DFT results

compound; space group; case; functional; result
NbTiSb; P4/nmm; -; vdW-DF-cx; "density of states N(E) averaged over approximately EF ± 0.2 eV 0.589 states/eV per atom; polycrystalline shear modulus in the Voigt-Reuss-Hill approximation 81.00 GPa; Young's modulus (Voigt–Reuss–Hill average) 205.2 GPa; total energy with respect to the I4mm structure 14.80 meV atom⁻¹; Poisson's ratio (Voigt–Reuss–Hill average) 0.267; aggregate compressional wave velocity VP 5.696 km/s"
MgSn3N4; Pm-3m; -; DFT (PBEsol); "density of states N(E) averaged over approximately EF ± 0.2 eV 0.203 states/eV per atom; polycrystalline shear modulus in the Voigt-Reuss-Hill approximation 93.78 GPa; Young's modulus (Voigt–Reuss–Hill average) 236.1 GPa; elastic stiffness coefficient c11 275.8 GPa; elastic stiffness coefficient c12 107.0 GPa; elastic stiffness coefficient c44 100.6 GPa"
Hf₄Si₂AsS; P-6m2; -; DFT (r2SCAN); density of states N(E) averaged over approximately EF ± 0.2 eV 0.317 states/eV per atom
Ta2Ir; I4/mmm; +2% uniaxial strain along [001]; MS2; "density of states N(E) averaged over approximately EF ± 0.2 eV 0.878 states/eV per atom; average electron speed at the Fermi level 4.225 10⁵ m/s; total energy per atom referenced to zero strain 5.195 meV atom⁻¹; uniaxial tensile stress (negative in compression) 5.434 GPa"
Hg₃MgS₂Se₂; R-3m; -; DFT (PBEsol); density of states N(E) averaged over approximately EF ± 0.2 eV 0.408 states/eV per atom
AlB₄Sb₃P₂; Fmm2; -; rev-vdW-DF2; density of states N(E) averaged over approximately EF ± 0.2 eV 0.287 states/eV per atom
HfSc₂As₃; I4/mmm; -; LAK; density of states N(E) averaged over approximately EF ± 0.2 eV 0.254 states/eV per atom
Pt2GeSi; P4/nmm; -; rSCAN; density of states N(E) averaged over approximately EF ± 0.2 eV 0.185 states/eV per atom
InPd₂Sr; Pmma; +1% isotropic strain within the (001) plane; rMS-RPBEl; density of states N(E) averaged over approximately EF ± 0.2 eV 0.406 states/eV per atom
Nb₂GeSTe; P3m1; -; MS2; density of states N(E) averaged over approximately EF ± 0.2 eV 0.444 states/eV per atom
AsSb₅; Cm; -2.4% isotropic strain within the (001) plane; SCAN; density of states N(E) averaged over approximately EF ± 0.2 eV 0.105 states/eV per atom
Mo₂TiSi₃Ge₃; C2; uniaxial ε_[010] = +2.4%, ε⊥ = 0; DFT (LDA); density of states N(E) averaged over approximately EF ± 0.2 eV 0.380 states/eV per atom